First-principles data

| Formula | Space group | Case | experiment | Functional | Remark | Result |
|---|---|---|---|---|---|---|
| ordered SnS1.5Se0.5 | P3m1 | P_S center (site 3 of 3), 1 of 12 replaced | - | hybrid DFT (HSE06) | - | calculated max. energy gap near EF 0.382 eV; calculated occupied-unoccupied gap 0.030 eV; total spin moment ms of the cell 1 μB; largest atomic spin magnetic moment 0.236 μB |
| Mn2SnMoO7 | Cm | V_O[0] center (site 1 of 5), 33-atom host supercell | - | rSCAN | - | calculated max. energy gap near EF 0.264 eV; calculated occupied-unoccupied gap 0.000 eV |
| Zn2SSe | R3m | - | - | optB88-vdW | - | calculated max. energy gap near EF 1.206 eV; calculated occupied-unoccupied gap 1.206 eV |
| BaCdSbF | P4/nmm | - | - | DFT (r2SCAN) | - | calculated max. energy gap near EF 0.562 eV; calculated occupied-unoccupied gap 0.562 eV |
| ordered Sn0.5Ge0.5O2 | Cmmm | - | - | AM05 | - | calculated max. energy gap near EF 0.674 eV; calculated occupied-unoccupied gap 0.674 eV |
| YSc2InN4 | R-3m | - | - | hybrid DFT (HSE06) | - | calculated max. energy gap near EF 1.726 eV; calculated occupied-unoccupied gap 1.726 eV |
| VCr2AlO6 | R3 | Sn_Al center, 1 of 4 replaced | - | PBE+U | not the ground state | calculated max. energy gap near EF 1.689 eV; calculated occupied-unoccupied gap 0.376 eV |
| SiO2 | P6_322 | Bi_Si center, 1 of 12 replaced | undoped SiO2 (quartz, P3121): band gap = 9.0 eV (approximate) | DFT (LDA) | - | calculated max. energy gap near EF 4.360 eV; calculated occupied-unoccupied gap 0.303 eV |
| ordered Sn0.125Si0.375Ge0.5 | Cm | - | - | r²SCAN+rVV10 | - | calculated max. energy gap near EF 0.358 eV; calculated occupied-unoccupied gap 0.358 eV |
| ordered Mg0.5Zn0.5O | P3m1 | Cu_i[0] center, 36-atom host supercell | Mg0.5Zn0.5O (alloy): band gap = 4.5 eV (film, metastable solid solution) | PBE+D3(BJ) | - | calculated max. energy gap near EF 1.198 eV; calculated occupied-unoccupied gap 0.000 eV |
| GeSi2O6 | C2 | Si_i[0] center, 36-atom host supercell | - | DFT-PBEsol | - | calculated max. energy gap near EF 2.274 eV; calculated occupied-unoccupied gap 2.274 eV |
| ordered In0.75Ga0.25Se | P3m1 | V_Se[0] center (site 2 of 4), 32-atom host supercell | - | revPBE+D3(BJ) | - | calculated max. energy gap near EF 0.414 eV; calculated occupied-unoccupied gap 0.414 eV |
| PbZnSSe | P3m1 | Al_Pb center (3-fold site), dopant: Al, 12.5% | - | HSEsol | - | calculated max. energy gap near EF 0.442 eV; calculated occupied-unoccupied gap 0.000 eV |
| wurtzite AlP | - | Sn_Al center, dopant: Sn, 12.5% | undoped AlP (phase not stated): band gap = 2.45 eV (approximate) | DFT-PBEsol | - | calculated max. energy gap near EF 1.067 eV; calculated occupied-unoccupied gap 0.000 eV |
| WSe2 | - | As_Se center in a sheet, 1 of 24 replaced | - | DFT-PBEsol | - | calculated max. energy gap near EF 1.604 eV; calculated occupied-unoccupied gap 0.000 eV |
| In2GaAlAs4 | R3m | - | - | MS2 | - | calculated max. energy gap near EF 0.274 eV; calculated occupied-unoccupied gap 0.274 eV |